First-principles data

At the ωB97M-V//ωB97X-D3(BJ) level, gaseous WH2Cl3 (name: trichlorodihydridotungsten) (remark: not checked against measurements) shows an anion vertical detachment energy of 3.27 eV.